Simulation summary

## Co2AgAl3 [P4/mmm], (110) surface, 10.0 Å film
LDA results
density of states within about 0.2 eV of the Fermi level: 0.539 states/eV per atom

## Mg₂Au₃Ag₃ [Immm]
optB88-vdW results
density of states within about 0.2 eV of the Fermi level: 0.289 states/eV per atom

## V₂WB₆ [P6/mmm], neutral W-on-vanadium antisite defect, 27-atom cell
r²SCAN results
density of states within about 0.4 eV of the Fermi level: 0.427 states/eV per atom

## Ca₂PtO₄ [Pbam], F substituting for O (next to 2 Pt), 1 in 16
LDA results
remark: doubtful: it includes the strain energy of another functional's geometry
substitution energy: -0.01 eV

## (1 0 0) YRuSn₃ surface [I4mm], 7.0 Å film
r²SCAN results
remark: doubtful: the cell's symmetry or starting geometry may have kept it from a lower structure
surface energy: 0.88 J/m2

## SrY2Sn9 [P4/mmm], neutral Sn vacancy (site 3 of 4), 24-atom cell, from the pure elements
PET-OMat-S (machine-learned potential) results
formation energy: 0.51 eV

## LuB₂C [Pbam], N substituting for C, 1 in 8
optB88-vdW results
remark: doubtful: it includes the strain energy of another functional's geometry
substitution energy: -0.86 eV

## SbSe [C2/m], nanosheet, 2 layers
LDA results
computed band gap: 0.00 eV

## (112̄0) ScZrPSe surface [R3m], 9.2 Å film
PBEsol results
surface energy: 1.49 J/m2

## (1 0 0) K₃OBr surface [P4/mbm], 18.2 Å film
HISS results
computed smallest direct gap: 1.981 eV

## In₄NAs₃ [P2₁], Sn substituting for In (site 2 of 4), 1 in 16
HSE06 results
remark: doubtful: the moment doesn't fit the electron count, so bands are partly filled on this k-mesh
computed gap between filled and empty levels: 0.000 eV
net spin moment of the cell: 0.750 μB
largest spin moment on one atom: 0.115 μB

## HfGe₂SiO₈ [C2/m], neutral Hf-on-Ge antisite defect, 24-atom cell
HSE06 results
mean outward shift of the defect site's first shell of neighbours: 0.114 Å
largest shift of a host atom: 0.440 Å